{"compound": "GaAl4B3N8", "space_group": "P3m1, No. 156", "method": "r²SCAN-L", "electron effective mass [m_e]": 0.88}